Calculations on BaFeRuAs<sub>2</sub> in I-4m2, no. 119 with r²SCAN yield an electrons per atom (filled shells, As 4s) of 1.7, a band centre from the Fermi level (filled shells, As 4s) of -11.64 eV, an electrons per atom (filled shells, As 4p) of 4.0 and a band centre from the Fermi level (filled shells, As 4p) of -3.81 eV.

With r²SCAN, we obtain for Zr<sub>8</sub>Fe<sub>2</sub>Zn in C2/m, no. 12 a mean Bader charge (Zr) of 0.66 e, a mean Bader charge (Fe) of -1.91 e and a mean Bader charge (Zn) of -1.47 e.

Calculations on Na2RuCl6 in P21/c with r²SCAN yield a field gradient Vzz (Na) of 0.45 ×10²¹ V/m², a field gradient's asymmetry (Na) of 0.39, a quadrupole coupling size (Na) of 1.12 MHz, a highest NQR line (Na) of 0.575 MHz, a field gradient Vzz (Ru) of 20.3 ×10²¹ V/m² and a field gradient's asymmetry (Ru) of 0.15.

With r2SCAN+rVV10 shifted to the HSE06 gap, we obtain for C<sub>8</sub>H<sub>14</sub>O<sub>10</sub>S<sub>2</sub> in P2<sub>1</sub>, no. 4 a refractive index at 589 nm (at 41° from c) of 1.58, a refractive index at 589 nm (along b) of 1.59 and a refractive index at 589 nm (at 37° from a) of 1.62.

With r2SCAN+U+rVV10, we obtain for NaTl<sub>3</sub>Mn<sub>2</sub>Cl<sub>8</sub> in P-3m1, no. 164 an electron mass (in the ab plane) of 1.6 m_e and an electron mass (along c) of 0.77 m_e.

Calculations on Cu<sub>2</sub>Ga<sub>3</sub> in C2/c, no. 15 with r²SCAN yield a resistivity times mean free path along worst axis of 12.2 ×10⁻¹⁶ Ω m².

Calculations on C8H13N2O5P in Pc with r2SCAN+rVV10 yield an energy of formation of -0.50 eV per atom.

Calculations on Cs5P2I in I4/mcm with r2SCAN+rVV10 yield an electron mass (in the ab plane) of 2.0 m_e and an electron mass (along c) of 0.56 m_e.